First-principles data

Calculations on AlPt<sub>6</sub>Cr (space group P4/mmm, No. 123) with GGA-PBEsol yield a mass density of 17.93 g/cm3, an average nearest-neighbour interatomic distance of 2.727 Å, a lattice parameter a of 3.866 Å, a unit-cell parameter c of 7.742 Å and a mean distance d<sub>avg</sub> of the 12 nearest atoms from the Al site of 2.742 Å.
With GGA-PBEsol, we obtain for PtAl<sub>2</sub>Ti (space group P4/mmm, No. 123) a mass density of 8.301 g/cm3, an average nearest-neighbour interatomic distance of 2.736 Å, a lattice parameter a of 3.974 Å, a unit-cell parameter c of 3.762 Å and a mean distance d<sub>avg</sub> of the 12 nearest atoms from the Al site of 2.761 Å.